Calculated properties

When LaSiF7 (P21/c) is calculated with r2SCAN + SOC, the energy separation of the spin-split valence bands is 0.00 meV, the linear spin-splitting coefficient for holes is 0.00 eV Å, the conduction band spin-splitting energy is 0.00 meV and the spin-splitting parameter α of the conduction band is 0.00 eV Å.